DFT results

- TiN: r2SCAN meta-GGA length of lattice vector a 4.232 Å, density 5.420 g/cm3, average nearest-neighbour interatomic distance 2.116 Å, shortest Ti–neighbor distance in the first coordination shell 2.116 Å, distance from titanium to the furthest atom in its first coordination sphere 2.116 Å; vs experimental value: a = 4.24 Å (fcc, bulk), density = 5.43 g/cm³ (face-centred cubic)
- Nb$_2$TiSb (space group P4$_2$/mmc): DFT (PBEsol) mean atomic volume 18 A^3/atom
- MgScNO (space group P4/mmm): PBEsol on HSE06 bands+SOC (remark: doubtful) μ$_h$ in the basal plane at 300 K 435.3 cm²/Vs, c-axis hole mobility at 300 K 38.26 cm²/Vs, hole mobility along the stress direction at 300 K 38.26 cm²/Vs, 300 K mobility of holes averaged over directions perpendicular to the stress 435.3 cm²/Vs
- Y$_2$CN$_2$O$_2$ (space group P$\bar{3}$m1): DFT (PBEsol) calculated direct band gap 3.923 eV
- IrAg2CuAl4 (space group P3m1), +1.6% uniaxial strain along [11-20], other dimensions held: PET-MAD-S 1.6 (machine-learned potential) elastic strain energy 2.521 meV per atom, uniaxial stress (+ tensile, − compressive) 3.120 GPa
- LN-type TiZnO$_3$, -0.8% uniaxial strain along [1-100]: DFT (PBEsol) elastic strain energy 0.459 meV per atom, uniaxial stress (+ tensile, − compressive) -1.810 GPa
- HgCs$_2$GeCl$_6$ (space group Fm$\bar{3}$m): HSE12 calculated energy band gap 1.7 eV
- RhAgCaH$_6$ (space group F$\bar{4}$3m), -1.5% uniaxial strain along [001]: r2SCAN meta-GGA mean atomic volume 10 A^3/atom
- SrLiP (space group P6$_3$/mmc), on the lattice of LiSrAs: mBJ median optical transition energy E$_{med}$ 4.507 eV
- Ag$_2$SrBaTe$_2$F$_2$ (space group P4mm): DFT (PBEsol) bulk elastic modulus 51 GPa
- TeSe2 (space group C2): LDA (VWN) calculated direct band gap 0.985 eV
- Bi$_4$Y$_4$GdLa$_3$ (space group C2/m): r2SCAN meta-GGA mean atomic volume 31 A^3/atom
- Pt$_2$PdFe (space group P4/mmm), +0.75% uniaxial strain along [110]: r2SCAN meta-GGA length of lattice vector a 3.900 Å, c lattice constant 3.849 Å, density 15.68 g/cm3, average nearest-neighbour interatomic distance 2.739 Å, shortest Fe–neighbor distance in the first coordination shell 2.739 Å, distance from iron to the furthest atom in its first coordination sphere 2.768 Å
- Ge$_3$C$_5$ (space group P1): MACE-MPA-0 (machine-learned potential) mean atomic volume 12 A^3/atom
- LiICl$_2$ (space group R$\bar{3}$m): HSE03 calculated direct band gap 3.260 eV
- ZrFeIrIn (space group F-43m): HSE06 hybrid DFT Poisson's ratio ν$_H$ in the Hill approximation 0.249, longitudinal sound speed in the polycrystalline material 5.447 km s⁻¹, speed of sound (shear waves, polycrystal) 3.148 km s⁻¹, Debye temperature (elastic) 411.5 K